TaCoRu (space group Imma); DFT-PBEsol (remark: doubtful: the cell and its end members may not have kept one structure); ΔH_mix relative to TaCo2 (Fd-3m) and TaRu2 (Fd-3m) -12.16 meV/atom